First-principles data

Within PBEsol+D3(BJ), Cd2TeSe (P-4m2) (-4.5% biaxial strain in the (001) plane) is found to have a lowest optical phonon at the zone centre (negative if imaginary) of 19.89 cm⁻¹.
PdPtGe (Amm2) was studied in DFT (LDA) (remark: doubtful: it includes the strain energy of another functional's geometry), where its formation energy equals -0.49 eV per atom.
Within GW (G₀W₀@PBEsol), Mg2AsI (R3m) is found to have a calculated band gap of 1.61 eV.
Within PBEsol+D3, InGa3Se4 (P3m1) (-1.5% isotropic strain within the (0001) plane) is found to have a mean electron effective mass of 0.10 electron masses.
AlN was studied in DFT-HSE06, where its calculated band gap equals 5.70 eV. As measured, AlN (P63mc) has a band gap of 6.23 eV (300 K).
Ca3MnNb2O9 (P-3m1) was studied in PBE+U, where its net magnetic moment equals 0.33 μB per atom.
Within PW91, tetragonal LaC2 is found to have a density of states within about 0.2 eV of the Fermi level of 0.349 states/eV per atom and a mean Fermi velocity of 6.999 10⁵ m/s.
Within PET-OMAD-S (machine-learned potential), BaCaTi2O6 (P4/mmm) (+2% axial strain along [001] at fixed cross-section) is found to have an energy relative to the unstrained cell of 4.446 meV/atom and a uniaxial stress, positive in tension of 5.766 GPa.